Simulation summary

formula  space group  case  method  remark  N(E) within ~0.2 eV of EF [states/eV per atom]
Al3Ag7  #25  -  DFT (LDA)  doubtful  0.279
BiPd2Ca2  #15  -  DFT-r2SCAN  -  0.414
Ta5Pt  Cmmm  (100) surface, 10.0 Å film  rMS-RPBEl  -  0.990
Al5Co6Ti  #65  (010) surface plane, 6.0-Å-thick slab  DFT (LDA)  -  0.891